r2SCAN+rVV10 gives HBr adsorbed on bare α-quartz SiO2(0001), closed by siloxane bridges (coverage 0.70 per nm², intact) a deformation energy of the surface of 0.00 eV, a deformation energy of the adsorbate of 0.00 eV, an interaction energy of the deformed adsorbate and surface of -0.21 eV, a nonlocal dispersion term of the adsorption energy of -0.10 eV, a zero-point energy change on adsorption of 0.03 eV and a highest harmonic wavenumber of the adsorbate of 2600 cm-1.
r2SCAN+rVV10 gives iPrOH adsorbed on amorphous Al2O3 with 7.2 OH per nm² (coverage 0.90 per nm², intact) (remark: one small patch, and a learned potential made the glass; the surface is metastable, as it has a lower form) a deformation energy of the surface of 0.35 eV, a deformation energy of the adsorbate of 0.09 eV, an interaction energy of the deformed adsorbate and surface of -1.68 eV and a nonlocal dispersion term of the adsorption energy of -0.29 eV.
r2SCAN+rVV10 gives butanal adsorbed on Si(100)-(2×1), with one H on each dimer atom (coverage 0.85 per nm², intact) (remark: at best metastable, as a reacted form is lower in r2SCAN+rVV10) a deformation energy of the surface of 0.02 eV, a deformation energy of the adsorbate of 0.01 eV, an interaction energy of the deformed adsorbate and surface of -0.38 eV and a nonlocal dispersion term of the adsorption energy of -0.27 eV.
r2SCAN+rVV10 gives BuSH adsorbed on bare Cu(111) (coverage 1.14 per nm², intact) a deformation energy of the surface of 0.06 eV, a deformation energy of the adsorbate of 0.05 eV, an interaction energy of the deformed adsorbate and surface of -1.24 eV and a nonlocal dispersion term of the adsorption energy of -0.49 eV.
r2SCAN+rVV10 gives dicobalt hexacarbonyl tert-butylacetylene adsorbed on bare Ru(0001) (coverage 0.63 per nm², intact) (remark: partly dissociated, with a bond stretched by over 18%) a deformation energy of the surface of 0.98 eV, a deformation energy of the adsorbate of 7.86 eV, an interaction energy of the deformed adsorbate and surface of -16.12 eV and a nonlocal dispersion term of the adsorption energy of -1.66 eV.
r2SCAN+rVV10 gives OH on an a-Si3N4 slab with 4.3 NH2 and 4.3 NH per nm² (coverage 0.86 per nm², intact) (remark: one small patch, and a learned potential made the glass; the surface is metastable, as it has a lower form; a bond of the surface opens) a deformation energy of the surface of 3.65 eV, a deformation energy of the adsorbate of 0.00 eV, an interaction energy of the deformed adsorbate and surface of -6.56 eV, a nonlocal dispersion term of the adsorption energy of -0.12 eV, a zero-point energy change on adsorption of 0.16 eV and a highest harmonic wavenumber of the adsorbate of 3656 cm-1.
r2SCAN+rVV10 gives MoCl5 adsorbed on hydroxylated monoclinic HfO2(-111), with 2.3 terminal OH and 2.3 bridging OH per nm² (coverage 0.76 per nm², intact) (remark: partly dissociated, with a bond stretched by over 18%; a bond of the surface opens) a deformation energy of the surface of 4.03 eV, a deformation energy of the adsorbate of 2.44 eV, an interaction energy of the deformed adsorbate and surface of -9.64 eV, a nonlocal dispersion term of the adsorption energy of -0.59 eV, a zero-point energy change on adsorption of 0.03 eV and a highest harmonic wavenumber of the adsorbate of 414 cm-1.
r2SCAN+rVV10 gives HfCp(NMe2)3 adsorbed on amorphous Si2N2O with 1.7 NH2, 3.4 OH and 3.4 NH per nm² (coverage 0.85 per nm², intact) (remark: one small patch, and a learned potential made the glass; the surface is metastable, as it has a lower form) a deformation energy of the surface of 0.03 eV, a deformation energy of the adsorbate of 0.07 eV, an interaction energy of the deformed adsorbate and surface of -1.05 eV and a nonlocal dispersion term of the adsorption energy of -0.66 eV.